Task: estimate the r2SCAN+D3(BJ) result for InSeF (C2/m, #12).
Answer: atomic volume 21 Å³/atom

Task: estimate the r2SCAN+rVV10 result for Co4W3NbGe4 (Pm, #6).
Answer: atomic volume 13 Å³/atom